First-principles data

β-Si3N4 in P63/m, Au on Si's site, with the pure elements as reservoirs / HSE06 hybrid DFT (remark: not checked against measurements) / defect formation energy at mid-gap 8.96 eV / equilibrium charge state for a mid-gap Fermi level -2 e / charge-state +1 formation energy (E$_F$ at the VB maximum) 10.73 eV / charge-state 0 formation energy (E$_F$ at the VB maximum) 11.11 eV / charge-state -1 formation energy (E$_F$ at the VB maximum) 12.35 eV / charge-state -2 formation energy (E$_F$ at the VB maximum) 14.72 eV
Ru (ruthenium) in P6$_3$/mmc, #194, I$_1$ stacking fault on (0001) / r2SCAN meta-GGA (remark: rough) / dilatation normal to the fault plane 0.04 Å
formation of a rearranged SbH(SiH$_3$)⁺ ion via e⁻ + SbH$_2$(SiH$_3$) → SbH(SiH$_3$)⁺ + H + 2e⁻ in the gas phase / ωB97M-V//ωB97X-D3(BJ) (remark: not checked against measurements) / 0 K thermochemical threshold energy 10.86 eV
single-silanol-terminated (101) surface of α-cristobalite SiO$_2$ with a hydroxyl density of 4.9 nm⁻², etch step (*O)TiF3 + HF(g) + H2O(g) → *OH + H2O(g) + TiF4(g) (HF breaking the last Ti-O back bond, with H2O as the proton's relay; once the site has reacted with 2 HF; Ti in place of the reacting Si atom; the site also has a dative bond to *OH), supercell cross-section 1.63 nm² / r2SCAN+rVV10 (remark: this method missed its lab check on barriers; a higher saddle may lie on the way; the saddle covers only a later part of the step) / activation barrier (from an intermediate) 0.64 eV / E$_{TS}$ (relative to separated reactants) -0.85 eV / maximum energy increase from any state to any later state along the reaction path, counting desorption 1.87 eV
Si(100)-(2×1), with one OH and one H on each dimer, and every OH on the same side of the row, full inhibitor layer of (dimethylamino)trimethylsilane (bound by SiMe3(NMe2) + H* → SiC3H9* + C2H7N), 1.18 nm² cell, 3.4 molecules per nm² / r2SCAN+rVV10 / E$_{HOMO}$ − E$_{vac}$ of the slab -4.52 eV / energy of the slab's lowest empty electronic level with the vacuum level at zero -2.99 eV
antipolar orthorhombic (Pbca) Hf0.5Zr0.5O2 with Y on 6.25% of the cation sites and Ta on 6.25% of the cation sites, stress-free, one quasi-random Hf14Zr14Y2Ta2O64 cell / DFT (PBEsol) (remark: not checked against measurements) / energy referenced to the polar Pca21 structure -13.9 meV per formula unit
Pt(111) (clean) vs. a-SiO$_2$ (4.1 OH nm⁻²), initial uptake of HfCl4 after the inhibitor acetic acid (100 Pa; a full layer wherever it stays), under 10 Pa of precursor / transition-state theory on r2SCAN+rVV10 (no better than guessing on published processes) (remark: this method missed its lab check on sticking probabilities; first steps on ideal surfaces, not a film's selectivity; one patch of a glass that a learned potential made; the limits are for a further step that takes 1 s or no time; the slab has a lower form; this approach missed its lab check on selectivity; uptake on Pt(111) is rough; uptake on SiO2 may be too low) / log10 uptake-rate ratio, Pt(111) over SiO$_2$, at 150 °C (lower bound) 0.0 / log10 uptake-rate ratio, Pt(111) over SiO$_2$, at 250 °C (lower bound) 1.0 / upper bound of log_10(r_Pt(111)/r_SiO$_2$), r = uptake rate, at 150 °C 2.5 / upper bound of log_10(r_Pt(111)/r_SiO$_2$), r = uptake rate, at 250 °C 2.9
Mo (molybdenum) in Im-3m, #229, randomly distributed B interstitials, defect-to-lattice-site ratio 3.0:100 / LDA on PBEsol geometries / N(E$_F$) 0.63 states/(eV atom)